DFT results

Within r2SCAN+rVV10, rhombohedral lead bismuth telluride (PbBi₆Te₁₀) [R-3m, rhombohedral] is found to have a Vzz at the Pb nucleus of -0.48 ×10²¹ V/m² and a ηQ(Pb) of 0.00. Within r2SCAN, monoclinic Fe-Ni-Rh-Pt compound FeNiRh₂Pt [P2₁/m, monoclinic] is found to have a Vzz at the Fe nucleus of -0.93 ×10²¹ V/m², a ηQ(Fe) of 0.03, a Vzz at the Ni nucleus of 1.61 ×10²¹ V/m², a ηQ(Ni) of 0.63, a magnitude of CQ(Ni) of 6.30 MHz and a highest NQR transition frequency for Ni of 3.35 MHz. Within r2SCAN+rVV10, monoclinic Ag₂GeF₈ [C2/m, monoclinic] is found to have a Vzz at the Ag nucleus of 20.5 ×10²¹ V/m², a ηQ(Ag) of 0.19, a Vzz at the Ge nucleus of 3.85 ×10²¹ V/m², a ηQ(Ge) of 0.04, a magnitude of CQ(Ge) of 18.3 MHz and a highest NQR transition frequency for Ge of 3.04 MHz. Within r2SCAN, Mg4Pt5Zn [P4/mmm] is found to have a Vzz at the Zn nucleus of -1.85 ×10²¹ V/m², a ηQ(Zn) of 0.00, a magnitude of CQ(Zn) of 5.46 MHz and a highest NQR transition frequency for Zn of 1.64 MHz.